Calculated properties

1. three-coordinated O vacancy next to the Ti dopant in HfO2 (Δμ(O) = −1 eV): r2SCAN (Freysoldt) first-electron thermal trap depth below the CBM 1.84 eV, optical depth of the first trapped electron 2.87 eV, U_eff 0.376 eV, binding energy E_bind 0.436 eV